Calculated properties

Bi2Sb2S3Te3, neutral Bi on the Te site (next to 2 Bi and 1 Sb) in a sheet, 20-atom cell by r2SCAN meta-GGA (remark: doubtful: the moment doesn't fit the electron count, so bands are partly filled on this k-mesh) => total magnetization of the cell 0.557 μB, maximum spin magnetic moment on a single atom 0.068 μB
Ca2Al2O5 (#69), Zn on the Al site (4-fold site), 1 in 8 by DFT (PBEsol) (remark: doubtful: the moment doesn't fit the electron count, so bands are partly filled on this k-mesh) => total magnetization of the cell 0.769 μB, maximum spin magnetic moment on a single atom 0.091 μB
Y5Sc3As8 (R-3m), neutral As vacancy (next to 3 Sc and 3 Y), 32-atom cell by r2SCAN meta-GGA (remark: doubtful) => total magnetization of the cell 0.001 μB, maximum spin magnetic moment on a single atom 0.000 μB
Y2C3N6 (C2/m), Al substituting for C (site 1 of 2), 1 in 9 by DFT-LDA => total magnetization of the cell 1 μB, maximum spin magnetic moment on a single atom 0.566 μB
Ba2FeGe2O7 (#113), Bi on the Ge site, 1 in 8 by DFT (PBEsol) => total magnetization of the cell 17 μB, maximum spin magnetic moment on a single atom 3.385 μB
CaBiS2Br (C2/m), As substituting for S (4-fold site), 1 in 12 by DFT (PBEsol) => total magnetization of the cell 1 μB, maximum spin magnetic moment on a single atom 0.474 μB
Ca6Sn2O (#225), Mn on the Sn site, 1 in 8 by r2SCAN+rVV10 (remark: doubtful: the moment doesn't fit the electron count, so bands are partly filled on this k-mesh) => total magnetization of the cell 5.5 μB, maximum spin magnetic moment on a single atom 5.130 μB
haydeeite (MgH6Cu3O6Cl2), neutral Cu vacancy, 36-atom cell by PBEsol+SOC => total magnetization of the cell 2.904 μB, maximum spin magnetic moment on a single atom 0.556 μB, maximum absolute site-resolved orbital moment m_orb 0.051 μB
Hf2GeSiO8 (C2), neutral Hf vacancy (site 1 of 2), 24-atom cell by r2SCAN meta-GGA => total magnetization of the cell 4 μB, maximum spin magnetic moment on a single atom 0.635 μB
HfFe2Al (P4/mmm), neutral Hf-on-Al antisite, 32-atom cell by DFT (PBEsol) (remark: doubtful: two programs disagree under PBEsol) => total magnetization of the cell 3.959 μB
Zn4B6O13 (#217), Ga on the Zn site, 1 in 8 by DFT-LDA => total magnetization of the cell 1 μB, maximum spin magnetic moment on a single atom 0.614 μB
Ruddlesden-Popper Ba2ZrO4 (I4/mmm), P substituting for O (next to 2 Zr), 1 in 20 by HSE06 hybrid DFT => total magnetization of the cell 1 μB, maximum spin magnetic moment on a single atom 0.476 μB
Lu2ScAlO6 (#146), Zr on the Sc site, 1 in 4 by DFT (PBEsol) => total magnetization of the cell 1 μB, maximum spin magnetic moment on a single atom 0.146 μB
Mg2Rh5NiB2 (#127), neutral Ni vacancy, 40-atom cell by DFT (PBEsol) (remark: doubtful) => total magnetization of the cell 2.686 μB
RbC2N2I3 (#59), neutral N vacancy, 32-atom cell by DFT-LDA => total magnetization of the cell 1 μB
In4GaAl3N8 (Cm), neutral N vacancy (site 6 of 8), 32-atom cell by rev-vdW-DF2 (remark: doubtful) => total magnetization of the cell 0.215 μB, maximum spin magnetic moment on a single atom 0.027 μB